We ran DFT-r2SCAN on a neutral He interstitial in Cu2InO4 in I41/a (28-atom cell, from the pure elements) and found that its formation energy is 2.68 eV.